First-principles data

## gas-phase reaction InMe2(SH) → InMe2 + SH
r2SCAN-D4//PBE0-D3(BJ) results
remark: not checked against measurements
bond dissociation enthalpy at 298 K: 325.0 kJ/mol

## amorphous SiO₂ surface bearing 4.1 OH groups per nm², reaction O-H* + AlMe2(OiPr) → O-AlMe(OiPr)* + CH4 (AlMe2(OiPr) = isopropoxodimethylaluminium) at a full inhibitor layer of (dimethylamino)trimethylsilane (bound by SiMe3(NMe2) + H* → SiC3H9* + C2H7N; 2.8 per nm²), less one molecule per cell,, simulation cell cross-section 1.45 nm²
HSE06-D3(BJ)//r2SCAN+rVV10 results
remark: not checked against measurements; an unconfirmed saddle; one patch of a glass that a learned potential made; the slab has a lower form
transition-state energy (relative to the separated reactants): -0.40 eV
activation barrier (from the adsorbed state): 0.70 eV
shift of the transition-state energy by the inhibitor (inhibited less uninhibited surface, each at its best site): 0.71 eV

## beta-Si₃N₄ (0001) surface, 6.0 NH₂/nm² + 6.0 NH/nm², reaction Hf-N-H* + TaCl5 → Hf-N-TaCl4* + HCl (next cycle's ligand exchange; following N-H* + HfCl4 → N-HfCl3* + HCl and then N-HfCl3* + NH3 → N-HfCl2(NH2)* + HCl and then N-HfCl2(NH2)* + NH3 → N-HfCl(NH2)2* + HCl and then N-HfCl(NH2)2* + NH3 → N-Hf(NH2)3* + HCl; the grafted Hf is bonded to one N and two NH2 of the surface), periodic surface cell, 1.50 nm²
r2SCAN+rVV10 results
remark: this method missed its lab check on barriers; a higher saddle may lie on the way
transition-state energy (relative to the separated reactants): -2.02 eV
reverse barrier (from the adsorbed products): 0.59 eV

## a-InGaZnO₄ at a low density of 4.75 g/cm³, Zn atom (bonded to 4 O; 3.95 Å from the defect) at an O vacancy (charge 0; the missing O was bonded to 2 In and 1 Ga; nearest metals Ga at 1.6 Å, In at 1.8 Å, In at 2.4 Å, Ga at 3.4 Å and In at 3.6 Å)
r2SCAN meta-GGA results
remark: not checked against measurements; a learned potential made the glass; with the core hole its sign may differ
initial-state Zn 1s binding-energy shift (relative to its element's mean in the defect-free film): -0.31 eV
initial-state Zn 1s binding-energy shift (relative to the same atom without the defect): -0.11 eV

## an interstitial O2 molecule in amorphous In-Ga oxide (In:Ga = 1:1)
HSE06 hybrid DFT results
remark: a learned potential made the glass; not checked against measurements, and a related check on crystals missed
standard deviation over sites beside voids of the transition level (0/-2): 0.25 eV
standard deviation over sites beside voids of the transition level (0/-1): 0.29 eV
standard deviation over sites beside voids of the transition level (-1/-2): 0.41 eV

## SiGe (F-43m) with Sb on 3.12% of the Ge sites (7.3×10²⁰ cm⁻³), ordered alloy, periodic array of neutral dopants, at the undoped r2SCAN lattice, no spin-orbit coupling
TASK on r2SCAN geometries results
remark: the same calculation in HSE06 missed its lab check
calculated change in the band gap (undoped host with as many electrons in jellium): -0.025 eV
optical effective mass (undoped host with as many electrons in jellium): 0.352 m_e
unscreened plasma energy (undoped host with as many electrons in jellium): 1.69 eV

## an extra Be atom in amorphous Si3N4, charge 0, mean over cells' lowest sites
r2SCAN+rVV10 on r2SCAN geometries results
remark: not checked against measurements; a learned potential made the glass; the guest binds to a flaw of the glass in some cells
solution energy (against bulk Be): -0.60 eV
solution energy (against a free Be atom): -4.48 eV

## gaseous MnO2Cl⁻, quartet, anion of: chlorodioxomanganese
ωB97X-D3(BJ) results
remark: a ground state's spin is unsure
zero-point energy: 0.184 eV

## Cl segregated to the Σ7 (213̄0)[0001] symmetric tilt GB in hexagonal close-packed Ru, solute coverage of 1.64 nm⁻²
RPBE results
remark: the same calculation in r2SCAN missed its lab check
segregation energy from its most stable site in bulk Ru (negative if bound) (most stable site): -1.91 eV

## monoclinic HfO2(001) between Ti3AlC(001) electrodes, O on C's site (2.1 Å into the electrode from the electrode's outer plane; nearest its centre are O at 0.0 Å, Ti at 2.0 Å and Ti at 2.0 Å) in a stack
PBEsol on r2SCAN geometries results
remark: atoms' shifts narrowly missed their lab check; one small model of the interface; the stack's own moments are left out
initial-state Al 2p binding-energy shift caused by the defect (mean over 2 atoms 3.5 Å from the defect's centre): 0.04 eV
initial-state Al 2p binding-energy shift caused by the defect (mean over 4 atoms 3.6 Å from the defect's centre): 0.02 eV
initial-state C 1s binding-energy shift caused by the defect (mean over 2 atoms 4.0 Å from the defect's centre): 0.03 eV

## CH₃C(N)NCHO + O → CH₃C(N)NCO + OH reaction with all species adsorbed on Cu(111)
rev-vdW-DF2 results
C-H distance in the transition state (breaking bond): 1.46 Å
H-O distance in the transition state (forming bond): 1.18 Å
magnitude of the transition state's imaginary frequency (rigid slab): 1434 cm-1
net Bader charge on the adsorbate in the transition state: -1.88 e
zero-point correction to the forward barrier: -0.18 eV

## the reaction MoF6* → MoF5* + F* on Mo(110) precovered with 10.7 Si per nm², 1.12 nm² cell
harmonic transition-state theory on RPBE//rev-vdW-DF2 results
remark: the surface itself rearranges; only an estimate, as no saddle converged; may be too fast, as any rise to the separated fragments isn't counted; further bonds break past the saddle
log10 of the forward rate constant in s⁻¹ (200 °C): 13.0
log10 of the forward rate constant in s⁻¹ (300 °C): 13.1
log10 of the forward rate constant in s⁻¹ (400 °C): 13.1
log10 of the reaction probability per collision from the gas (300 °C): 0.0